Simulation summary

With r²SCAN on r²SCAN+rVV10 geometries, we obtain for a surface Mo atom (bonded to 10 Mo, and to O of the adsorbate; 0.1 Å above the adsorbate-free surface's top heavy atom; one of 3 alike) beside reacted RuO4 (split into ORu (on Mo) and 3 × O (on Mo)) on bare Mo(110) surface (coverage 0.89 per nm²) (remark: other products may be lower) a Bader charge of Mo (ground state) of 0.28 e, a Bader charge of Mo (with the core hole, counting its charge) of -0.14 e and a range of the initial-state Mo 3d5/2 shifts over the like atoms (highest less lowest) of 0.13 eV.